Simulation summary

## clean Si(100)-p(2×2) with buckled dimers, surface Si atom (bonded to 3 Si, and to Al of the adsorbate; 0.2 Å below the adsorbate-free surface's top heavy atom) beside intact adsorbed AlEt3, adsorbed at a surface density of 0.85 × 10¹⁴ per cm²
r2SCAN+rVV10 results
remark: at best metastable, as a reacted form is lower
bond length Si-Si: 2.36 Å
bond length Si-Al (to the adsorbate): 2.56 Å

## Si0.5Ge0.5(100) passivated with OH on the Si end and H on the Ge end of every dimer, switching sides from one dimer to the next in the row, surface Si atom (bonded to 2 Si and Ge, and to O of the adsorbate; 2.5 Å below the adsorbate-free surface's top heavy atom) beside reacted O3 (split into 3 × O (on Si)), adsorbed at a surface density of 0.82 × 10¹⁴ per cm²
r2SCAN+rVV10 results
remark: one random arrangement of the alloy; other products may be lower
bond length Si-Si: 2.33 Å
bond length Si-Ge: 2.36 Å
bond length Si-O (to the adsorbate): 1.63 Å